DFT results

With RPBE, we obtain for the Ti-doped (10-11)[1-210] symmetric tilt GB in hcp Ru (Γ = 1/0.66 atoms/nm²) (remark: the same calculation in r2SCAN missed its lab check) an E_seg,min (from a bulk Ru substitutional site, negative if bound) of -0.25 eV.